crystal, symmetry, system, functional, result
Ge2 Si1, "Fm-3m, No. 225", -, DFT-PBE, ρ 4.787 g/cm^3; nearest-neighbor distance averaged over all atoms 2.693 Å; a 6.219 Å; avg. NN distance at the Ge site (4 neighbors) 2.693 Å
C2 N2 Ti3 V1, "R-3m, No. 166", -1.6% uniaxial strain along [0001], DFT-PBE, "DOS within ~0.2 eV of E_F 0.425 states/eV per atom; energy relative to the unstrained structure 3.424 meV atom⁻¹; uniaxial stress (+ tensile, − compressive) -7.068 GPa"